Simulation summary

According to rev-vdW-DF2, the transition state for diffusion of P into the Si-terminated C54-TiSi2(111) surface (axes a < b < c, 1.5 P atoms/nm², between its most stable site up to 2.15 Å deep and that 2.15 to 4.3 Å deep) (remark: the clean surface is partly reconstructed; the saddle leads to a state with a displaced host atom) has a distance from P to the nearest Si of 2.22 Å.